Computed values

## CaLaZn (#107)
hybrid DFT (HSE06) results
theoretical electronic band gap: 0.00 eV